MoC (P-6m2), dissolved Li, rich limits set by the pure elements or spontaneous vacancies, ignoring other compounds; RPBE on r2SCAN geometries (remark: the same calculation in r2SCAN missed its lab check); equilibrium activation energy of diffusion by Mo vacancies, from its most stable site (Mo-rich): 8.61 eV; equilibrium activation energy of diffusion by Mo vacancies, from its most stable site (C-rich): 7.87 eV
Mo2C (molybdenum carbide) (#60), rhenium impurity atoms dissolved, element-rich limits at μ_i = μ_i(pure element) or where a vacancy formation energy reaches zero, other compounds neglected; PBEsol on r2SCAN geometries (remark: the same calculation in r2SCAN missed its lab check); equilibrium activation energy of diffusion by Mo vacancies, from its most stable site (Mo-rich): 5.60 eV; equilibrium activation energy of diffusion by Mo vacancies, from its most stable site (C-rich): 5.30 eV
MoP (molybdenum phosphide) (#187), nickel impurity atoms dissolved, element-rich limits at μ_i = μ_i(pure element) or where a vacancy formation energy reaches zero, other compounds neglected; PBEsol on r2SCAN geometries (remark: the same calculation in r2SCAN missed its lab check); equilibrium activation energy of diffusion by Mo vacancies, from its most stable site (Mo-rich): 6.63 eV; equilibrium activation energy of diffusion by Mo vacancies, from its most stable site (P-rich): 4.61 eV
MoSi2 (molybdenum silicide) (#139), palladium impurity atoms dissolved, element-rich limits at μ_i = μ_i(pure element) or where a vacancy formation energy reaches zero, other compounds neglected; PBEsol on r2SCAN geometries (remark: the same calculation in r2SCAN missed its lab check; may not be converged with the cell's size; this route is in doubt); equilibrium activation energy of diffusion by Mo vacancies, from its most stable site (Mo-rich): 10.53 eV; equilibrium activation energy of diffusion by Si vacancies, from its most stable site (Mo-rich): 2.53 eV; equilibrium activation energy of diffusion by Mo vacancies, from its most stable site (Si-rich): 7.96 eV; equilibrium activation energy of diffusion by Si vacancies, from its most stable site (Si-rich): 5.37 eV